DFT results

Calculations on O8 Ti3 Zr1 [No. 115] with SevenNet-l3i5 (machine-learned potential) yield a formation energy per atom of -3.10 eV per atom.
With PET-OMAD-S (machine-learned potential), we obtain for Mg4SSe2Te [Cm] a formation energy per atom of -1.15 eV per atom.